With HSE06 + transition-state theory with a kT/h prefactor, we obtain for a Si dangling bond (backed by two Si and one Ge, a centre of the Pb family) near the interface of SiO2 on Si0.75Ge0.25(001) strained to Si (0.9 Å into the Si0.75Ge0.25 from interface 1, total charge 0, reaction: Si-H + H2O → Si-OH + H2) (remark: one path at one site in one model; an end point may not be fully relaxed; the reactants have a lower arrangement; not checked against measurements) a log10 of the ZPE-corrected forward rate constant in s⁻¹ at 125 °C of -3.0 and a log10 of the ZPE-corrected forward rate constant in s⁻¹ at 400 °C of 3.7.

With HISS + transition-state theory with a kT/h prefactor, we obtain for a Si dangling bond backed by two C and one N near the nitrided SiO2/4H-SiC(11-20) interface (0.6 Å into the 4H-SiC from interface 2, total charge 0, reaction: Si-H → bare Si + H in a nearby bond) (remark: one path at one site in one model; the bonds that change differ from those named; the same calculation in HSE06 missed its lab check) a log10 of the ZPE-corrected forward rate constant in s⁻¹ at 125 °C of -30.0, a log10 of the ZPE-corrected forward rate constant in s⁻¹ at 400 °C of -12.2, a log10 of the reverse-reaction rate per second with zero-point vibrational energy correction, 125 °C of 6.4 and a log10 of the reverse-reaction rate per second with zero-point vibrational energy correction, 400 °C of 9.3.